Computed values

According to GGA-PBEsol, GaAlO3 (Cc) has an atomic volume of 14 Å3/atom.
At the SevenNet-l3i5 (machine-learned potential) level, NaTaS2O (P4/mmm) shows an atomic volume of 19 Å3/atom.